Simulation summary

4H-silicon carbide [P63mc, #186], N at an interstitial site complexed with a P-for-Si substitution (N_i–P_Si), 4H polytype, charge 0, Cs symmetry, atom: the defect's N, with 1 C, 1 P and 1 Si as neighbours by DFT-r2SCAN → Einstein frequency along the stiffest axis (all other atoms fixed) 1192 cm-1, Einstein wavenumber along the intermediate principal axis (all other atoms fixed) 706 cm-1, single-atom vibrational frequency in the softest direction with all other atoms frozen 289 cm-1
α-quartz silica, P-for-Si substitution complexed with a N-for-O substitution (PSi–NO), charge +1, C1 symmetry, atom: the defect's N, with 1 P and 1 Si as neighbours by RPBE at r²SCAN's lattice → Einstein frequency along the stiffest axis (all other atoms fixed) 967 cm-1
sinoite (disilicon dinitride oxide), C-for-N substitution (CN), charge 0, C1 symmetry, atom: the defect's C, with 3 Si as neighbours by HSE06 at r²SCAN's lattice → Einstein frequency along the stiffest axis (all other atoms fixed) 930 cm-1
monoclinic hafnium oxide [P21/c, #14], H at an interstitial site complexed with a Nb-for-Hf substitution (H_i–Nb_Hf), charge 0, C1 symmetry, atom: the defect's H, with 1 Nb, 2 O and 1 Hf as neighbours by DFT-r2SCAN → Einstein frequency along the stiffest axis (all other atoms fixed) 1931 cm-1, Einstein wavenumber along the intermediate principal axis (all other atoms fixed) 1213 cm-1, single-atom vibrational frequency in the softest direction with all other atoms frozen 960 cm-1
Si (silicon), substitutional Sn complexed with substitutional N (SnSi–NSi), charge +1, C3v symmetry, atom: the defect's N, with 3 Si and 1 Sn as neighbours by DFT-r2SCAN (remark: may depend on the cell's size and k-points) → Einstein frequency along the stiffest axis (all other atoms fixed) 469 cm-1, Einstein wavenumber along the intermediate principal axis (all other atoms fixed) 464 cm-1, single-atom vibrational frequency in the softest direction with all other atoms frozen 395 cm-1
hafnon (hafnium silicate), H at an interstitial site complexed with antisite Si on the Hf sublattice (H_i–Si_Hf), charge +1, C1 symmetry, atom: the defect's H, with 1 O as neighbours by DFT-r2SCAN → Einstein frequency along the stiffest axis (all other atoms fixed) 3033 cm-1, Einstein wavenumber along the intermediate principal axis (all other atoms fixed) 1182 cm-1, single-atom vibrational frequency in the softest direction with all other atoms frozen 681 cm-1
zinc-blende GaAs [F-43m], B on As's site, charge 0, C3v symmetry, atom: the defect's B, with 3 Ga as neighbours by DFT-r2SCAN → Einstein frequency along the stiffest axis (all other atoms fixed) 589 cm-1, Einstein wavenumber along the intermediate principal axis (all other atoms fixed) 588 cm-1, single-atom vibrational frequency in the softest direction with all other atoms frozen 313 cm-1
β-silicon nitride, H at an interstitial site complexed with a Ti-for-Si substitution (H_i–Ti_Si), charge 0, Cs symmetry, atom: the defect's H, with 1 N and 1 Ti as neighbours by DFT-r2SCAN → Einstein frequency along the stiffest axis (all other atoms fixed) 3204 cm-1, Einstein wavenumber along the intermediate principal axis (all other atoms fixed) 1064 cm-1, single-atom vibrational frequency in the softest direction with all other atoms frozen 968 cm-1
GaN (gallium nitride), H at an interstitial site complexed with a Ca-for-Ga substitution (H_i–Ca_Ga), charge 0, Cs symmetry, atom: the defect's H, with 1 N as neighbours by DFT-r2SCAN → Einstein frequency along the stiffest axis (all other atoms fixed) 3310 cm-1, Einstein wavenumber along the intermediate principal axis (all other atoms fixed) 1065 cm-1, single-atom vibrational frequency in the softest direction with all other atoms frozen 1018 cm-1
ordered Hf0.5Zr0.5O2 [Pc, #7], N-for-O substitution complexed with a C-for-O substitution (NO–CO), polar orthorhombic phase, Hf and Zr in alternate (001) planes, charge +1, at a 4-fold site of O, C1 symmetry, atom: the defect's C, with 1 N, 2 Zr, 2 Hf and 2 O as neighbours by DFT-r2SCAN → Einstein frequency along the stiffest axis (all other atoms fixed) 1044 cm-1, Einstein wavenumber along the intermediate principal axis (all other atoms fixed) 674 cm-1, single-atom vibrational frequency in the softest direction with all other atoms frozen 386 cm-1
m-zirconia, H at an interstitial site (H_i), charge +1, C1 symmetry, atom: the defect's H, with 1 O and 1 Zr as neighbours by DFT-r2SCAN → Einstein frequency along the stiffest axis (all other atoms fixed) 3413 cm-1, Einstein wavenumber along the intermediate principal axis (all other atoms fixed) 896 cm-1, single-atom vibrational frequency in the softest direction with all other atoms frozen 728 cm-1
alpha-alumina, P-for-O substitution (PO), charge -1, C2 symmetry, atom: the defect's P, with 4 Al as neighbours by RPBE at r²SCAN's lattice → Einstein frequency along the stiffest axis (all other atoms fixed) 642 cm-1
beta-gallium oxide [C2/m, #12], H at an interstitial site complexed with a vacancy on the O sublattice (H_i–V_O), charge +1, at a 3-fold site of O, Cs symmetry, atom: the defect's H, with 1 Ga as neighbours by DFT-r2SCAN (remark: the H fills the vacancy) → Einstein frequency along the stiffest axis (all other atoms fixed) 1634 cm-1, Einstein wavenumber along the intermediate principal axis (all other atoms fixed) 736 cm-1, single-atom vibrational frequency in the softest direction with all other atoms frozen 715 cm-1
cubic diamond (carbon), substitutional O complexed with substitutional Be (OC–BeC), charge -2, Cs symmetry, atom: the defect's Be, with 1 O and 3 C as neighbours by RPBE at r²SCAN's lattice → Einstein frequency along the stiffest axis (all other atoms fixed) 999 cm-1
InGaZnO4 [P2/m], interstitial H next to interstitial O, Ga and Zn ordered in rows, charge +1, C1 symmetry, atom: the defect's O, with 1 O, 1 Ga and 1 In as neighbours by DFT-r2SCAN → Einstein frequency along the stiffest axis (all other atoms fixed) 715 cm-1, Einstein wavenumber along the intermediate principal axis (all other atoms fixed) 596 cm-1, single-atom vibrational frequency in the softest direction with all other atoms frozen 205 cm-1
zinc blende Si0.5Ge0.5 [F-43m, #216], C at an interstitial site (C_i), an ordered alloy, charge 0, C2v symmetry, atom: the defect's C, with 2 Si and 1 Ge as neighbours by DFT-r2SCAN → Einstein frequency along the stiffest axis (all other atoms fixed) 895 cm-1, Einstein wavenumber along the intermediate principal axis (all other atoms fixed) 742 cm-1, single-atom vibrational frequency in the softest direction with all other atoms frozen 153 cm-1
c-boron nitride, S-for-N substitution complexed with a C-for-N substitution (SN–CN), charge +1, Cs symmetry, atom: the defect's C, with 4 B as neighbours by PBEsol at r²SCAN's lattice → highest local vibrational mode (LVM) frequency with only this atom allowed to move (96-site supercell, single-k-point sampling) 975 cm-1